crystal, symmetry, functional, shear modulus of elasticity [GPa], elastic modulus [GPa], experimental value
Cr₂Ru, Fd3̄m, r2SCAN, 128, 331, -
SnV6O12, R-3, r2SCAN, 66, 179, -
Sc₆Zr₂N, C2/c, r2SCAN, 43, 108, -
Cu₂CdSnSeS₃, Cm, r2SCAN+rVV10, 24, 64, -
Ti₂Ta₃B₆, Cmmm, r2SCAN, 233, 545, -
CaBeO₂, P3₁21, r2SCAN, 86, 216, -
Tm₂MgGe₂, P4/mbm, r2SCAN, 66, 156, -
Cd₆RhO₈, Fm3̄m, r2SCAN, 48, 129, -
NdRu₂B₂, Fddd, r2SCAN, 60, 163, -
Tm3N2S, P-3m1, r2SCAN, 110, 266, -
Cs₂IrOCl₅, I4mm, r2SCAN, 7, 17, -
Cs₂Zn₃F₈, Cmmm, r2SCAN, 38, 97, -
Y₂HfN₂, R3̄m, PBEsol, 37, 101, -
hexaboron monoxide, R3̄m, r2SCAN, 220, 504, "shear modulus = 204 GPa, Young's modulus = 470 GPa (ceramic, 298 K, with <1% boron, extrapolated to zero porosity)"
MnNiSi₂, P2₁, r2SCAN, 110, 276, -
Mg4TeSe2S, P63/mmc, r2SCAN+rVV10, 42, 105, -
L12 Cu₃Au, -, r2SCAN, 53, 142, "Cu3Au (fcc, Fm-3m): Young's modulus = 114.74 GPa (polycrystal)"
In₄As₃S, I4̄2m, r2SCAN+rVV10, 12, 34, -
LiMn₂Al₈, P2₁/c, r2SCAN, 28, 75, -
InGa2Sb3, Cc, r2SCAN, 30, 75, -
HgP, R3̄m, r2SCAN, 14, 36, -
Y₄Co₃Ga₁₆, P4/mmm, r2SCAN, 66, 161, -
vanadium monoarsenide, Cmcm, r2SCAN, 79, 191, -
Ti₄VGe₃, I4/mcm, r2SCAN, 87, 217, -
NiFeO(PO₄), Pnma, r2SCAN+U, 62, 165, -
YNi4Zn8, I4/mmm, r2SCAN, 51.9, 137, -
AgCd₂AlTe₄, I4̄, r2SCAN, 15, 42, -
NaMn₃Br₈, C2/m, r2SCAN+U+rVV10, 10, 25, -
TaV₅C₄, C2/m, r2SCAN, 121, 312, -
LiGaSe2, Pna21, r2SCAN+rVV10, 19, 50, -
Sc₂NiAs, Amm2, r2SCAN, 66, 164, -
Y3HfAs4, Cmmm, r2SCAN, 65, 158, -